Calculations on Ga5P2As3 [Cm] (at 6 GPa) with DFT-r2SCAN yield an atomic volume of 20.3 A^3/atom. Calculations on GaLaPd2 [No. 166] with optB88-vdW yield an atomic volume of 21.2 A^3/atom.